DFT results

At the HSE06 hybrid DFT level, the (100) surface of Pd-Zn compound PdZn₃ (space group #139) (film 7.5 angstroms in thickness) shows a density of states within about 0.2 eV of the Fermi level of 0.314 states/eV per atom.
According to r2SCAN meta-GGA, a (101̄1) thin film of Rh-Pt compound RhPt (t_film ≈ 9 Å, surface ∥ parent {533}_cubic) has a density of states within about 0.2 eV of the Fermi level of 1.682 states/eV per atom.
At the r2SCAN meta-GGA level, the (001) surface of Nb8Fe (space group Fmmm) (13.6 Å film) shows a density of states within about 0.2 eV of the Fermi level of 1.043 states/eV per atom.
At the r2SCAN meta-GGA level, Ti2NbC2N (space group I4mm) shows a density of states within about 0.2 eV of the Fermi level of 0.342 states/eV per atom.